Computed values

Compound	System	Method	Remark	Desorption energy (E_des) of the etch product [eV]
MgF2(110) surface	reaction Mg(py)* + 2 F* → Mg vacancy + MgF2(py)(g) (py = pyridine) at a top Mg atom (originally bonded to 5 F), 1.58 nm^2 surface supercell	r2SCAN+rVV10	not checked against measurements	6.23
CuCl2(001) surface	reaction Cu(NMe3)2* + 2 Cl* → Cu vacancy + CuCl2(NMe3)2(g) at a top Cu atom (originally bonded to 4 Cl), 1.67 nm^2 surface supercell	RPBE//r2SCAN+rVV10	not checked against measurements; a lower magnetic state may exist; a state may be metastable; its electronic state is in doubt	-0.53
LaF3(0001)	reaction LaBr3* → La vacancy + LaBr3(g) at a top La atom (originally bonded to 9 F), 1.33 nm² cell	RPBE//r2SCAN+rVV10	not checked against measurements	2.97
(100)-oriented NiO with a clean surface	reaction NiCl2(NMe3)2* + 2 H* (on O) → Ni vacancy holding 2 H + NiCl2(NMe3)2(g) at a top Ni atom (originally bonded to 5 O), 1.38 nm^2 surface supercell	rev-vdW-DF2//r2SCAN+rVV10	not checked against measurements	1.73